DFT results

* L12 Ir3Sc (space group Pm-3m, #221), point defect Nb(Sc), 1 of 8 replaced: r2SCAN meta-GGA lattice constant a 3.915 Å, mean distance from the doped site to its 12 nearest neighbours 2.747 Å, change in volume per atom -0.233 %